Crystal	Case	Method	Remark	Classical capture barrier from the configuration-coordinate curves (hole capture at charge +1) [eV]	Marcus capture barrier (hole capture at charge +1) [eV]
baddeleyite-type HfO2	complex formed by a substitutional Sr impurity at the Hf site and a H interstitial, overall spin moment 1 μB when the defect charge is +2, 0 μB when it is +1, metastable arrangement when it is +1	DD-r2SCAN	the host also self-traps holes; from an extrapolated curve; such barriers missed their lab check, and real ones can be far lower	0.04	0.04